Simulation summary

At the r2SCAN level, Rh2Si2Sr (I4/mmm, #139) shows a B0 of 92 GPa.
According to PBEsol, CaCdLa (I4mm, #107) has a B0 of 30 GPa.
According to r2SCAN+D3(BJ), As2TeZn (R3m, #160) has a B0 of 51 GPa.
According to MACE-MPA-0 (machine-learned potential), GeInPt5 (P4/mmm, #123) has a B0 of 191 GPa.
At the r2SCAN level, AlCoCuTi (F-43m, #216) shows a B0 of 174 GPa.
According to HSE06, Ba2Ni3Pt (R-3m, #166) has a B0 of 82 GPa.
According to HSE06, cubic AgO3Ta (at the lattice parameters of KTaO3) has a B0 of 206 GPa.
At the PBEsol level, InLu2NSc (P4/mmm, #123) (at the lattice parameters of Y2ScInN) shows a B0 of 82 GPa.
According to PET-OMat-S (machine-learned potential), Sc3Pt (Cmcm) has a B0 of 71 GPa.
According to MACE-MPA-0 (machine-learned potential), Fe2Pd7 (P-31m, #162) has a B0 of 161 GPa.
According to PET-OMat-S (machine-learned potential), Al2C2NTi5 (R-3m, #166) has a B0 of 150 GPa.
At the SevenNet-0 (machine-learned potential) level, Ga3Mo2Si (Fdd2, #43) (remark: doubtful: it relaxed to a cell whose proportions differ from the given one's by over 8%) shows a B0 of 99 GPa.
At the PBEsol level, Ag2Cl6NaSc (R3, #146) shows a B0 of 35 GPa.
At the r2SCAN level, MgYRh2Si2 (P-3m1) shows a B0 of 123 GPa.
According to AM05, Cd2Se2TeZn (I-4m2, #119) has a B0 of 50 GPa.
At the vdW-DF2 level, Lu4P3Bi (Pm-3m) shows a B0 of 72 GPa.